MACE-MPA-0 (machine-learned potential) predicts that Fe3Pt2PdNi6 (space group Pmm2) has a lowest optical phonon at the zone centre (negative if imaginary) of 82.33 cm⁻¹.
MACE-MPA-0 (machine-learned potential) predicts that ZrMoGaC (space group P3m1, no. 156) has a lowest optical phonon at the zone centre (negative if imaginary) of 35.44 cm⁻¹.
SevenNet-0 (machine-learned potential) gives BaLa2SnO6 (space group P4/mmm, no. 123) a lowest optical phonon at the zone centre (negative if imaginary) of -197.9 cm⁻¹.
r2SCAN+D3(BJ) predicts that C4H10N2O4 (space group P2_12_12_1, no. 19) (at 2 GPa) has a lowest optical phonon at the zone centre (negative if imaginary) of 51.87 cm⁻¹.